Simulation summary

Formula, Space group, Case, Method, Remark, Result
Nb12O29 (niobium oxide), C2/m, +1.6% biaxial strain in the (100) plane, r2SCAN+SOC, -, density of electronic states g(E) within roughly 0.4 eV on either side of the Fermi level 0.179 states/eV per atom
CoGaAl2, Cmcm, -, DFT-LDA, doubtful: it includes the strain energy of another functional's geometry, formation energy from the elements -0.3 eV atom⁻¹
FeO (iron oxide), I4/mmm, on the lattice of FeN, DFT (PBEsol), -, net spin moment 0.0 Bohr magnetons per atom
Ta2MoSe4Te2, P3m1, -, HSE06 hybrid DFT, doubtful: it includes the strain energy of another functional's geometry, formation energy from the elements -0.7 eV atom⁻¹